Simulation summary

Sc2PdAu3 (No. 99) / MACE-MPA-0 (machine-learned potential) (remark: without LO-TO splitting) / highest-frequency Γ mode without LO–TO splitting 217 cm^-1
SrLaAuIn (No. 216) / PET-MAD-S 1.6 (machine-learned potential) / lowest zone-centre optic mode frequency (negative when imaginary) 25.20 cm^-1
MgCdZn2O4 (No. 65), +0.75% shear strain between [010] and [001] / HSE06 hybrid DFT / calculated band gap 2.52 eV
Zn6SSe2Te3 (No. 6) / r2SCAN+D4 (remark: doubtful: it includes the strain energy of another functional's geometry) / formation energy from the elements -0.69 eV per atom